Within PBEsol on HSE06 geometries, La on Zr's site next to N on O's site in ZrSiO4 (space group I41/amd) (charge +1, spin 1/2, about C1 symmetry, nucleus: O with 1 Si at 1.61 Å, 1 Zr at 2.17 Å and 1 La at 2.29 Å, 4.84 Å from the atom with the most spin) (remark: a lower, rearranged state exists) is found to have a ¹⁷O hyperfine coupling (A<sub>xx</sub> + A<sub>yy</sub> + A<sub>zz</sub>)/3 of -4.90 MHz, an anisotropic part b of the ¹⁷O hyperfine interaction (A∥ = a<sub>iso</sub> + 2b) of -2.06 MHz, a nuclear quadrupole coupling constant of ¹⁷O of -2.55 MHz and a Voronoi spin population of the atom of 0.012 electrons.